Within r2SCAN+rVV10//rev-vdW-DF2, θ-phase CuAl₂(101) slab with Al/Cu-terminated face carrying an adlayer of O atoms (1.41 nm² cell) (remark: not checked against measurements; the surface itself rearranges; at best metastable in rev-vdW-DF2; may be far too high, as forms that rebuild the surface were set aside; the thin slab's top layer has slid) is found to have an adlayer formation energy per adsorbate at 14.9/nm², with gas-phase O₂ as the reference state of -4.47 eV.

Within r2SCAN on HSE06 geometries, B on Si's site next to interstitial H in HfSiO4 [I41/amd] (charge -1, spin 1/2, about C1 symmetry, nucleus: O with 1 Si at 1.65 Å and 2 Hf at 2.08 to 2.26 Å, 2.79 Å from the atom with the most spin) (remark: this charge is never the stable one; in a test radical the isotropic part was over 25% off the all-electron value) is found to have an a_iso(¹⁷O) of -47.3 MHz and a ¹⁷O anisotropic HFCC A_aniso (A∥ = A_iso + 2A_aniso) of -7.27 MHz.